First-principles data

ordered Hf0.5Zr0.5N (space group R-3m), interstitial Br
functional: r2SCAN
remark: with one N atom pushed out of its site, with the framework broken
binding energy (BE) of one additional Br atom: -9.16 eV

CaNbB4 (space group P6/mmm), interstitial Br
functional: r2SCAN
binding energy (BE) of one additional Br atom: -7.97 eV
relaxation volume of one Br interstitial: 22.4 Å^3
total magnetic moment of the cell with one extra Br atom relative to the pristine cell: 0.00 μ_B

Cu3Ti-type Cu3Sn, interstitial Br
functional: r2SCAN
remark: with the framework broken
binding energy (BE) of one additional Br atom: -3.10 eV

Hf3ZrN4 (space group P63/mmc), interstitial Br
functional: r2SCAN
remark: with one N atom pushed out of its site, with the framework broken
binding energy (BE) of one additional Br atom: -8.74 eV